Calculations on La₅Zr₃N₈ (No. 166) with r²SCAN yield a ΔHf of -1.6 eV/atom.
With r²SCAN, we obtain for Mn₅ZnGa₄ (No. 123) a ΔHf of -0.2 eV/atom.
With PBEsol, we obtain for L21 ScCu₂In a ΔHf of -0.3 eV/atom.
Calculations on V₃C (No. 71) with r²SCAN yield a ΔHf of -0.2 eV/atom.
With HSE06+D3, we obtain for ZnInAsS (No. 160) a ΔHf of -0.5 eV/atom.
With r²SCAN, we obtain for D022-TiGa3 (I4/mmm) a ΔHf of -0.4 eV/atom.
With r²SCAN, we obtain for antiperovskite Ce₃AlN a ΔHf of -0.9 eV/atom.
Calculations on Y₇Hg₂Te₂ (No. 44) with r2SCAN+rVV10 yield a ΔHf of -0.8 eV/atom.
With r²SCAN, we obtain for TiTaMo (C2/m) a ΔHf of -0.1 eV/atom.
With r²SCAN, we obtain for CaSb₃O₇ (No. 62) a ΔHf of -1.7 eV/atom.
With r2SCAN+rVV10, we obtain for Sn₅Se₄ (No. 14) a ΔHf of -0.3 eV/atom.
With r2SCAN+rVV10, we obtain for CuPS (Pnma) a ΔHf of -0.3 eV/atom.
With r2SCAN+rVV10, we obtain for Nd₆ErTe₈ (No. 225) a ΔHf of -1.7 eV/atom.
Calculations on BiCrO3 (C2/c) with r²SCAN yield a ΔHf of -1.8 eV/atom.
With rev-vdW-DF2, we obtain for Li2BaMg2Si2 (R-3m) a ΔHf of -0.3 eV/atom.
With r²SCAN, we obtain for rock-salt CdS (No. 225) a ΔHf of -0.7 eV/atom. When CdS (hexagonal, P63mc) is measured, the formation enthalpy is -149.4 kJ/mol (298 K).